single adatom of Ru on W(110) with one quarter of its top-layer sites taken by Sb; RPBE (remark: not checked against measurements; the adatom is metastable, as it's lower once it enters or rearranges the surface; the adatom is partly embedded, or the surface buckles under it; the added element's arrangement is assumed); activation energy for adatom hopping along the easiest direction 1.199 eV; surface migration energy by the hopping mechanism, second easiest direction 1.213 eV; surface exchange barrier 0.119 eV
individual Rh ad-atom on Rh(111) whose topmost layer has one in four atoms replaced by Pd; RPBE (remark: not checked against measurements; functionals disagree on its spin; the added element's arrangement is assumed); activation energy for adatom hopping along the easiest direction 0.482 eV
single tungsten adatom on copper (111) subjected to 1.5% in-plane biaxial compression; r2SCAN+rVV10 (remark: not checked against measurements); activation energy for adatom hopping along the easiest direction 0.018 eV
individual Mo ad-atom on Mo(110) whose topmost layer has one in four atoms replaced by W; RPBE (remark: not checked against measurements; the added element's arrangement is assumed); activation energy for adatom hopping along the easiest direction 0.624 eV
a single Co adatom on one layer of pseudomorphic W on Ta(110); r2SCAN+rVV10 (remark: not checked against measurements; the added element's arrangement is assumed); activation energy for adatom hopping along the easiest direction 0.566 eV
one molybdenum adatom on a 1×1 commensurate platinum overlayer two atomic layers thick on Ru(0001); RPBE (remark: not checked against measurements; the adatom is metastable, as it's lower once it enters or rearranges the surface; functionals disagree on its spin; the added element's arrangement is assumed); activation energy for adatom hopping along the easiest direction 0.135 eV